Formula	System	Theory	Remark	²⁹Si isotropic hyperfine coupling constant [MHz]	Axial component b of the ²⁹Si hyperfine tensor (A∥ = a + 2b) [MHz]
elemental silicon-I	complex of interstitial iron and a substitutional zinc dopant, charge -1, spin 3/2, about C3v symmetry, nucleus: Si with 4 Si at 2.34 to 2.37 Å, 4.44 Å from the atom with the most spin, mean of 6 alike	HSE06	the isotropic part lacks core polarization	-2.91	-0.30